Computed values

When a surface Rh atom (bonded to 9 Rh, and to Si of the adsorbate; 0.1 Å above the adsorbate-free surface's top heavy atom) beside the adsorbed product of the step SiMe3(NMe2) → SiMe3* + NMe2* on bare Rh(111) surface (adsorbate coverage of 1.01 per nm²) is calculated with r²SCAN+rVV10 (remark: the product may have lower forms), the shortest Rh–Rh bond length is 2.67 Å, the longest Rh–Rh bond length is 2.72 Å and the Rh–Si(ads) bond length is 2.34 Å.